DFT results

crystal; system; theory; remark; result
amorphous In-Ga-Zn oxide (In:Ga:Zn = 3:2:1); "In atom (bonded to 6 O; 2.57 Å from the defect) at interstitial H (charge +1; as a hydroxyl; nearest metals Zn at 2.4 Å, In at 2.6 Å, Zn at 2.8 Å, Ga at 3.2 Å and Ga at 3.4 Å)"; r2SCAN; "such values missed their lab check, which had only other elements; a learned potential made the glass"; "indium-115 quadrupolar coupling C_Q 120 MHz; asymmetry parameter η of the electric field gradient tensor 0.39"
amorphous InGaO_x (In/Ga = 1/2); In atom (bonded to 5 O at 2.05 to 2.22 Å), sample 4, generated by quenching, no defect introduced; r2SCAN; "such values missed their lab check, which had only other elements; a learned potential made the glass"; "indium-115 quadrupolar coupling C_Q -195 MHz; asymmetry parameter η of the electric field gradient tensor 0.57"
amorphous indium gallium zinc oxide with an atomic ratio of In:Ga:Zn = 3:1:1; In atom (bonded to 6 O at 2.08 to 2.32 Å) (the 3rd highest in coupling of 3 such), sample 5, generated by quenching, no defect introduced; HSE06 on r2SCAN geometries; "such values missed their lab check, which had only other elements; a learned potential made the glass"; indium-115 quadrupolar coupling C_Q -286 MHz
amorphous InGaO_x (In/Ga = 2/1); "In atom (bonded to 6 O; 3.99 Å from the defect) at interstitial H (charge -1; as H on metal; nearest metals In at 1.8 Å, In at 1.9 Å, In at 2.9 Å, In at 3.0 Å and Ga at 3.7 Å)"; r2SCAN; "such values missed their lab check, which had only other elements; a learned potential made the glass; usually not the lowest form at this charge"; "indium-115 quadrupolar coupling C_Q -232 MHz; asymmetry parameter η of the electric field gradient tensor 0.48"
amorphous In-Ga oxide (In:Ga = 1:5); In atom (bonded to 6 O at 2.06 to 2.39 Å), defect-free, quenched sample 4; HSE06 on r2SCAN geometries; "such values missed their lab check, which had only other elements; a learned potential made the glass; the sign means little, as η is near 1"; indium-115 quadrupolar coupling C_Q -211 MHz
amorphous InZnO_x (In/Zn = 5/1); In atom (bonded to 5 O at 2.05 to 2.42 Å), sample 7, generated by quenching, no defect introduced; r2SCAN; "such values missed their lab check, which had only other elements; a learned potential made the glass"; "indium-115 quadrupolar coupling C_Q -230 MHz; asymmetry parameter η of the electric field gradient tensor 0.57"
amorphous indium gallium zinc oxide with an atomic ratio of In:Ga:Zn = 1:2:1; In atom (bonded to 5 O at 2.02 to 2.25 Å), sample 6, generated by quenching, no defect introduced; r2SCAN; "such values missed their lab check, which had only other elements; a learned potential made the glass"; "indium-115 quadrupolar coupling C_Q -235 MHz; asymmetry parameter η of the electric field gradient tensor 0.21"
amorphous InZnO_x (In/Zn = 1/1); In atom (bonded to 5 O at 2.12 to 2.19 Å), sample 7, generated by quenching, no defect introduced; r2SCAN; "such values missed their lab check, which had only other elements; a learned potential made the glass"; "indium-115 quadrupolar coupling C_Q 177 MHz; asymmetry parameter η of the electric field gradient tensor 0.45"
amorphous InZnO_x (In/Zn = 2/1); In atom (bonded to 6 O at 2.13 to 2.27 Å), sample 6, generated by quenching, no defect introduced; HSE06 on r2SCAN geometries; "such values missed their lab check, which had only other elements; a learned potential made the glass"; indium-115 quadrupolar coupling C_Q 129 MHz
amorphous indium gallium zinc oxide with an atomic ratio of In:Ga:Zn = 2:1:3; "In atom (bonded to 6 O; 2.66 Å from the defect) at interstitial H (charge +1; as a hydroxyl; nearest metals Zn at 2.4 Å, Zn at 2.4 Å, In at 2.5 Å, In at 2.6 Å and In at 2.7 Å)"; LAK on r2SCAN geometries; "such values missed their lab check, which had only other elements; a learned potential made the glass"; indium-115 quadrupolar coupling C_Q -148 MHz
amorphous indium gallium zinc oxide with an atomic ratio of In:Ga:Zn = 2:3:1; In atom (bonded to 5 O at 2.03 to 2.38 Å), sample 4, generated by quenching, no defect introduced; HSE06 on r2SCAN geometries; "such values missed their lab check, which had only other elements; a learned potential made the glass"; indium-115 quadrupolar coupling C_Q -317 MHz
amorphous InGaO_x (In/Ga = 3/1); In atom (bonded to 6 O at 2.10 to 2.36 Å) (the 3rd highest in coupling of 3 such), sample 8, generated by quenching, no defect introduced; r2SCAN; "such values missed their lab check, which had only other elements; a learned potential made the glass"; "indium-115 quadrupolar coupling C_Q -190 MHz; asymmetry parameter η of the electric field gradient tensor 0.57"
In2O3 (amorphous); "In atom (bonded to 5 O; to 6 O without the defect; 3.84 Å from the defect) at interstitial H (charge +1; as a hydroxyl; nearest metals In at 2.4 Å, In at 2.4 Å, In at 2.5 Å, In at 2.7 Å and In at 3.5 Å)"; LAK on r2SCAN geometries; "such values missed their lab check, which had only other elements; a learned potential made the glass; the structure isn't a minimum in HSE06"; indium-115 quadrupolar coupling C_Q 160 MHz
amorphous indium gallium zinc oxide with an atomic ratio of In:Ga:Zn = 10:1:1; "In atom (bonded to 6 O; 3.84 Å from the defect) at an O vacancy with one H 2.7 Å away (charge -1; as H on metal; the missing O was bonded to 3 In; the metals nearest to the vacant site are Ga at 1.6 Å, In at 2.1 Å, In at 2.1 Å, In at 2.2 Å and In at 3.9 Å)"; LAK on r2SCAN geometries; "such values missed their lab check, which had only other elements; a learned potential made the glass; it may ionize in a larger cell; metals trap two of the electrons, and in HSE06 such forms are almost never as stable as charge +1"; indium-115 quadrupolar coupling C_Q 172 MHz
amorphous InGaO_x (In/Ga = 1/1); "In atom (bonded to 4 O; 3.57 Å from the defect) at an O vacancy with one H 2.5 Å away (charge -1; as H on metal; the missing O was bonded to 3 In; the metals nearest to the vacant site are In at 1.6 Å, In at 1.9 Å, In at 2.2 Å, Ga at 3.2 Å and In at 3.5 Å)"; HSE06 on r2SCAN geometries; "such values missed their lab check, which had only other elements; a learned potential made the glass; metals trap two of the electrons, and in HSE06 such forms are almost never as stable as charge +1; the sign means little, as η is near 1"; indium-115 quadrupolar coupling C_Q -307 MHz
amorphous indium gallium zinc oxide with an atomic ratio of In:Ga:Zn = 2:1:2; "In atom (bonded to 5 O; 4.00 Å from the defect) at an O vacancy (charge +2; the missing O was bonded to 1 In, 1 Ga and 2 Zn; nearest metals Ga at 2.1 Å, Zn at 2.4 Å, In at 2.6 Å, Zn at 2.8 Å and In at 3.1 Å)"; HSE06 on r2SCAN geometries; "such values missed their lab check, which had only other elements; a learned potential made the glass; includes a lasting rearrangement of the glass"; indium-115 quadrupolar coupling C_Q 197 MHz